crystal  space group  functional  result
CaNi2O4  P2/c  r²SCAN+U  mean Bader charge (Ca) 1.61 e; mean Bader charge (Ni) 1.43 e; mean Bader charge (O) -1.12 e
ScNi₃CuB  P6/mmm  r2SCAN meta-GGA  mean Bader charge (Sc) 1.67 e; mean Bader charge (Ni) -0.35 e; mean Bader charge (Cu) -0.34 e; mean Bader charge (B) -0.28 e
VMoRhIr  Pmmm  r2SCAN meta-GGA  mean Bader charge (V) 1.14 e; mean Bader charge (Mo) 0.67 e; mean Bader charge (Rh) -0.69 e; mean Bader charge (Ir) -1.12 e
Hg·NH₃  Aem2  r²SCAN+rVV10  mean Bader charge (Hg) 0.01 e; mean Bader charge (N) -1.18 e; mean Bader charge (H) 0.39 e
WCr3B2  Fmm2  r2SCAN meta-GGA  mean Bader charge (W) 0.34 e; mean Bader charge (Cr) 0.62 e; mean Bader charge (B) -1.10 e
MnTi₃V₂(PO₄)₆  R3  r²SCAN+U  mean Bader charge (Mn) 1.63 e; mean Bader charge (Ti) 2.47 e; mean Bader charge (V) 1.66 e; mean Bader charge (P) 3.90 e; mean Bader charge (O) -1.49 e
CaB₂Se₆  Cmce  r²SCAN+rVV10  mean Bader charge (Ca) 1.55 e; mean Bader charge (B) 0.88 e; mean Bader charge (Se) -0.55 e
RbCdNiCl₆  C2  r²SCAN+U+rVV10  mean Bader charge (Rb) 0.89 e; mean Bader charge (Cd) 1.22 e; mean Bader charge (Ni) 1.19 e; mean Bader charge (Cl) -0.55 e
SrCa₃Sn₂  Pmc2₁  r2SCAN meta-GGA  mean Bader charge (Sr) 1.32 e; mean Bader charge (Ca) 1.32 e; mean Bader charge (Sn) -2.64 e
KAsO2  Pbcm  r2SCAN meta-GGA  mean Bader charge (K) 0.86 e; mean Bader charge (As) 1.67 e; mean Bader charge (O) -1.27 e
CoGe₂ (cobalt digermanide)  Pnnm  r2SCAN meta-GGA  mean Bader charge (Co) -0.16 e; mean Bader charge (Ge) 0.08 e
LaIrSn  P6̄2m  r2SCAN meta-GGA  mean Bader charge (La) 1.46 e; mean Bader charge (Ir) -1.55 e; mean Bader charge (Sn) 0.09 e